First-principles data

at 0 K, r2SCAN gives KZnBe3F9 (P-6c2) a maximum clamped Pockels coefficient r^S of 0.41 pm/V, a maximum ratio of clamped n³r to the dielectric constant in the field direction of 0.24 pm/V and a clamped (n³r)_max of 1.0 pm/V.
r2SCAN+U predicts that MnCl₃ (No. 9) has a crystal density of 2.78 g/cm^3 and a decomposition energy ΔEd (compound minus competing phases) of 41 meV atom⁻¹.
G0W0 with spin-orbit coupling gives Zn₂SeCl₂ (No. 5) a computed VBM–CBM gap of 4.44 eV.
r2SCAN+rVV10 gives CuKCsI₃ (No. 63) (ISPIN = 1) a crystal density of 4.26 g/cm^3 and a cohesive energy of the solid of 2.89 eV per atom.
r2SCAN predicts that Tl₅Na₃Sb (No. 193) has a solar absorptivity of a planar surface of 29 %, a negative of the ratio of the real to the imaginary part of the permittivity at 300 nm of 2.06, a reflectance at 300 nm of 72 %, a daylight transmittance at a film thickness of 10 nm of 24 %, a reflectivity difference ΔR between polarisations at λ = 300 nm of 14 points and a middle principal plasma frequency normalised by the highest of 0.80.
r2SCAN predicts that AuLiAs (No. 216) has a volume per atom of 18.2 Å³ per atom.
derived from perturbation theory for the dielectric response (r2SCAN) predicts that BiPb₂TlTe₄ (No. 65) has a highest principal index of refraction of 4.95 and a ⟨Z*⟩(Tl) of 3.01 e.
r2SCAN+rVV10 predicts that In₃I₂Cl (No. 63) has a formation energy per atom of -0.67 eV per atom.
r2SCAN predicts that PaBaP₂ (No. 227) (remark: the magnetic order is undecided) has a net spin moment of 0.17 Bohr magnetons per atom.
r2SCAN predicts that Cs₂P₃ (No. 69) has a me* of 0.67 m_e.
r2SCAN predicts that Pd₄Mo (No. 87) has a Fermi velocity of 3.17 10⁵ m/s.
r2SCAN gives CoSrNaH₆ (No. 216) a volume per atom of 10.5 Å³ per atom.
Boltzmann equation in PET-MAD, on a structure that the potential relaxed and DFT didn't predicts that Mo₂InCsO₈ (No. 148) (temperature: 300) has a mean lattice thermal conductivity κL at room temperature (BTE, machine learning potential) of 1.20 W/m·K, a lattice thermal conductivity along the most conductive direction at room temperature from the Boltzmann transport equation with a machine-learned potential of 1.47 W/m·K, a lowest principal lattice thermal conductivity (LTC) at room temperature from a phonon BTE calculation with a machine learning potential (MLP) of 0.67 W/m·K, a ratio of κL along the most conductive direction to that along the least conductive at room temperature (Boltzmann transport, ML interatomic potential) of 2.19, an average lattice thermal conductivity without isotope scattering at room temperature from the Boltzmann transport equation with a machine-learned interatomic potential of 1.21 W/m·K and a mean ratio of phonon linewidth to phonon frequency at room temperature from the Boltzmann equation with MLIP force constants of 5.6 %.
PBEsol, of the electrons alone, at long wavelengths gives RbBO2 (Fd-3m) a refractive index of 1.849 and a birefringence Δn of 0.000.
PBEsol gives BaCd2Pb2 (I4/mmm) a crystal density of 8.48 g/cm^3 and an electronic density of states at the Fermi level N(EF) of 0.44 per eV per atom.
r2SCAN+D4 predicts that CuAgLu₂Se₄ (No. 31) has a minimum VB1–VB2 splitting over states near the VBM of 0.00 eV, a lowest hole effective mass in any crystal direction of 0.47 m_e, a highest hole effective mass in any crystal direction of 1.72 m_e, an energy separation to the next band at the valence band maximum of 0.07 eV and a limited electron DOS mass of 1.52 m_e.
r2SCAN predicts that MnNaAs (No. 129) has a conduction-band density of states effective mass of 2.60 m_e, a smallest principal value of the conduction-band effective mass tensor of 1.27 m_e, a maximum directional electron effective mass of 1.60 m_e, a vertical energy gap from the conduction band edge to the next band up of 0.00 eV, a hole DOS mass of 2.58 m_e and a lowest hole effective mass in any crystal direction of 0.47 m_e.
r2SCAN, of the electrons alone, at long wavelengths gives ZrSr₂GeO₆ (No. 87) a refractive index of 2.025 and a birefringence Δn of 0.008.
r2SCAN gives ZnLa₂O₄ (No. 139) a volume per atom of 13.8 Å³ per atom.
r2SCAN+rVV10, for the best-conducting or the mean polarisation predicts that GaAcO (No. 166) (remark: above a zero of ε1 at 1.15 eV that is too damped to count) has a first plasmon energy Ep (best-conducting or mean polarisation) of 9.62 eV.
r2SCAN gives K3Sc2V3O12 (C2/c) a volume per atom of 15.5 Å³ per atom.
HSE06 predicts that Ga₅SbP₄ (No. 8) has a computed min. direct gap of 1.55 eV, a crystal density of 4.51 g/cm^3 and a decomposition energy ΔEd (compound minus competing phases) of 39 meV atom⁻¹.
r2SCAN+rVV10 gives NbMnO₄ (No. 109) a formation energy per atom of -2.60 eV per atom.
r2SCAN+rVV10 predicts that Sb (Pm-3m) (no spin) has a crystal density of 6.97 g/cm^3, a cohesive energy of the solid of 2.75 eV per atom and an electronic density of states at the Fermi level N(EF) of 0.461 per eV per atom. As measured, Sb (R-3m) has a cohesive energy of 264.4 kJ/mol, or 2.74 eV per atom. As measured, Sb (α, R-3m) has a density of 6.68 g/cm³.